Calculated properties

PBE0-D3(BJ) on r2SCAN+rVV10 geometries run on InGaZnO4 in non-crystalline form, reaction In-O + H2O → In-OH + H-O of one molecule with one In-O bond, at one 2.13 Å bond chosen for a low-lying TS, where the attacked In has 5 O neighbors and the leaving O has 1 Ga and 2 In, at 94° and 120° to the bond (remark: the same calculation in r2SCAN+rVV10 missed its lab check on reaction energies; a learned potential made the glass; other bonds change too; the search is unsure in glasses with a metal; the attacked bond doesn't fully break) finished: ΔrE relative to the infinitely separated molecule and glass, negative if exoergic = -0.02 eV
optB88-vdW//rev-vdW-DF2 run on fragmentation of surface-bound Al(CH3CH(CH2)CH3)F into AlF and CH3CH(CH2)CH3 adsorbates on the aluminum-terminated (110) facet of Al3Ta (remark: this method puts whole depositions too far uphill) finished: reaction energy at infinite separation of the adsorbed species = 0.81 eV
rev-vdW-DF2 run on the reaction SiHOH* → SiOH* + H* on Si-terminated hexagonal MoSi2(10-11) (remark: not checked against measurements) finished: reaction energy at infinite separation of the adsorbed species = -0.26 eV
r2SCAN+rVV10 run on Si(001)-(2×1) with spectator H adatoms and a single C atom in the closest equivalent top-layer site without a direct bond to the reaction site, reaction Cl* + H* → HCl(g) (recombinative desorption) at the two atoms of one dimer (Si-Cl and Si-H), A = 2.36 nm² per surface cell (remark: not checked against measurements) finished: energy of reaction to the separated products = 3.03 eV, reaction energy to the adsorbed products, before desorption = 2.78 eV, energy of desorption of the gaseous product = 0.25 eV
HSE06-D3(BJ)//r2SCAN+rVV10 with a ωB97M-V cluster correction run on Si(100)-(2×1), with one H on each dimer atom, etch step (*Si)2(*SiH)SiH + H(g) → (*Si)(*SiH)SiH2 + *Si• (H• breaking the Si-Si back bond), 1.18 nm² cell (remark: not checked against measurements) finished: ΔE from the separated reactants to the product = -0.96 eV
rev-vdW-DF2 run on Co–Cl bond scission of CoCl* to Co* + Cl* over the Si termination of CoSi2(111) (remark: this method puts whole depositions too far uphill) finished: reaction energy at infinite separation of the adsorbed species = -0.01 eV
rev-vdW-DF2 run on the reaction (CH3)3CNH2* → (CH3)3CNH* + H* on Mo(110) (remark: not checked against measurements) finished: reaction energy at infinite separation of the adsorbed species = -0.88 eV
RPBE//rev-vdW-DF2 run on surface reaction TiF(ads) → Ti(ads) + F(ads) on Si-terminated C49-phase TiSi2(021) (a < c < b setting) (remark: this method puts whole depositions too far uphill) finished: reaction energy at infinite separation of the adsorbed species = 1.05 eV
optB88-vdW//rev-vdW-DF2 run on reaction AlCpI2* → AlCpI* + I* on Al-terminated Al3Ti(110) (remark: this method puts whole depositions too far uphill) finished: reaction energy at infinite separation of the adsorbed species = 0.05 eV
rev-vdW-DF2 run on reaction Ru(cymene)(chd)* → Ru(cyclo[C(CH(CH2)(CH3))CHCHC(CH3)CHCH])(chd)* + H* on Ru(10-15), chd: 1,3-cyclohexadiene, cymene: p-cymene (remark: this method puts whole depositions too far uphill) finished: reaction energy at infinite separation of the adsorbed species = 0.08 eV
r2SCAN+rVV10 run on amorphous Al2O3 with 7.2 OH/nm², reaction [C2H5O]* + Mo(NtBu)2(NMe2)2 → NMe2* + [C2H5O]Mo(NtBu)2(NMe2) (Mo(NtBu)2(NMe2)2 = bis(tert-butylimido)bis(dimethylamido)molybdenum) at a full inhibitor layer of ethanol (bound by EtOH + OH* → C2H5O* + H2O; 5.4 per nm²), less one molecule per cell,, A = 1.11 nm² per cell (remark: not checked against measurements; in the adsorbed product the ligand only bridges to the surface; one patch of a glass that a learned potential made; the slab has a lower form) finished: ΔE, separated reactants → adsorbed products = 0.26 eV
RPBE//rev-vdW-DF2 run on the reaction SiFI2* → SiI2* + F* on Ni-terminated δ-Ni2Si(100) (axes b < a < c) (remark: not checked against measurements; a bond is so stretched that an adsorbate may be little more than its pieces) finished: reaction energy at infinite separation of the adsorbed species = 0.73 eV
r2SCAN+rVV10//rev-vdW-DF2 run on reaction NbH2Cp2* → NbH2(Cp)* + (Cp)* on Si-terminated NbSi2(10-12) (remark: this method puts whole depositions too far uphill; the surface itself rearranges) finished: reaction energy at infinite separation of the adsorbed species = -0.97 eV
RPBE//r2SCAN+rVV10 run on α-cristobalite SiO2(101) terminated by 4.9 non-geminal single silanol groups per nm², reaction O-H* + SiMe2(NMe2)2 → O-SiMe2(NMe2)* + HNMe2 (first ligand exchange), A = 1.63 nm² per surface cell (remark: not checked against measurements; the by-product is still bonded) finished: product-complex energy relative to the separated reactants (products adsorbed, not yet desorbed) = 0.89 eV
rev-vdW-DF2//r2SCAN+rVV10 run on amorphous TiO2 with 4.1 OH/nm², reaction O-H* + Ru(tmm)(CO)3 → O-Ru(CO)3(tmm·H)* (Ru(tmm)(CO)3 = tricarbonyl(trimethylenemethane)ruthenium) at a full inhibitor layer of aniline (bound by aniline + OH* → C6H6N* + H2O; 2.7 per nm²), less one molecule per cell,, A = 1.46 nm² per cell (remark: not checked against measurements; one patch of a glass that a learned potential made) finished: ΔE, separated reactants → adsorbed products = -0.74 eV
r2SCAN+rVV10//rev-vdW-DF2 run on splitting of adsorbed CH2NH2 into adsorbed CHNH2 and one hydrogen adatom on the nitrogen-terminated (10-11) plane of epsilon-phase TaN (remark: not checked against measurements) finished: reaction energy at infinite separation of the adsorbed species = -0.56 eV
RPBE//rev-vdW-DF2 run on the reaction CH3NC(CH3)NC* → CH3CNCH3* + CN* on Cu(111) (remark: not checked against measurements) finished: reaction energy at infinite separation of the adsorbed species = 0.35 eV
rev-vdW-DF2 run on CNH(ads) → NH(ads) + C(ads) on Si-terminated Mo3Si(110) (remark: not checked against measurements) finished: reaction energy at infinite separation of the adsorbed species = -0.04 eV
optB88-vdW//rev-vdW-DF2 run on decomposition of surface-bound AlCl3 to surface-bound AlCl2 and chlorine adatom on Rh(211) (remark: this method puts whole depositions too far uphill) finished: reaction energy at infinite separation of the adsorbed species = -0.38 eV
r2SCAN+rVV10 run on amorphous Si3N4 film surface with NH2 and NH site densities of 4.3 and 4.3 nm⁻², respectively, reaction [C6H4N3]* + MoCl5 → Cl* + [C6H4N3]MoCl4 at a full inhibitor layer of benzotriazole (bound by benzotriazole + NH2* → C6H4N3* + NH3; 3.4 per nm²), A = 1.16 nm² per cell (remark: not checked against measurements; its edge-sharing tetrahedra may be unusually reactive; one patch of a glass that a learned potential made; the slab has a lower form) finished: ΔE, separated reactants → adsorbed products = -0.26 eV, reaction energy including product desorption, relative to the separated reactants = 0.52 eV
optB88-vdW//rev-vdW-DF2 run on the reaction chain-C6* → CCCCC* + C* on Ru/Si-terminated CsCl-type RuSi(110), chain-C6: a chain of bare carbon atoms (remark: not checked against measurements) finished: reaction energy at infinite separation of the adsorbed species = 0.70 eV
optB88-vdW//rev-vdW-DF2 run on CH3* → CH2* + H* on the Al-terminated θ-CuAl2(001) surface (remark: not checked against measurements) finished: reaction energy at infinite separation of the adsorbed species = -0.06 eV
r2SCAN+rVV10//rev-vdW-DF2 run on surface dissociation step CH2CHCH* + * → CHCHCH* + H* on N/Ti-terminated TiN(100) (remark: not checked against measurements) finished: reaction energy at infinite separation of the adsorbed species = 0.96 eV
rev-vdW-DF2 run on the reaction Ir(cyclo[CCH2CH2CHCHCH2CH2CH])(Cp)* → Ir(Cp)* + cyclo[CCH2CH2CHCHCH2CH2CH]* on Ir(211) (remark: this method puts whole depositions too far uphill) finished: reaction energy at infinite separation of the adsorbed species = -0.75 eV